According to DFT (PBEsol), a (100)-oriented Ca₂PtO₄ surface (Pbam, no. 55) (5.7-Å-thick slab) has an electron affinity χ of 3.62 eV.

According to r2SCAN meta-GGA, a neutral Sn-on-Ge antisite in Cd4SnGeO8 (F-43m) (56-atom cell) has a mean radial shift ⟨Δr⟩ of the defect's first neighbours (negative if inward) of 0.184 Å and a maximum host-atom displacement of 0.184 Å.

According to BLYP, a substitutional bismuth impurity at the aluminum site (site 1 of 7) in MoAl4 (Cm) (8.33% Bi substitution) has a near-Fermi-level density of states (DOS, window half-width ≈ 0.4 eV) of 0.313 states/eV per atom.

At the r2SCAN meta-GGA level, the Ag_{Au} defect in HfAuN (R3̄m, no. 166) (sublattice concentration 1/8) shows an energy of substitution of 0.68 eV.

At the HISS level, a (110)-oriented NiCuZnAl surface (P4mm, no. 99) (6.1-Å-thick slab) shows a WF of 4.76 eV.

At the r2SCAN meta-GGA level, the Zn_{Pd}⁰ defect in Sr₂PdZn (R3m, no. 160) (28-atom supercell) shows a near-Fermi-level density of states (DOS, window half-width ≈ 0.4 eV) of 0.638 states/eV per atom.

According to HSE12s, a (10-10) film of Sc₂Co₃Al (thickness: approx. 9 Å, indexing: ordered cell) has a near-Fermi-level density of states (DOS, window half-width ≈ 0.2 eV) of 0.383 states/eV per atom, a spin polarization around the Fermi energy of 10.09 % and a maximum local spin moment of 2.012 μB.

According to HISS, a (111) film of YbPb₃ (thickness ≈ 8 Å) has a WF of 3.72 eV.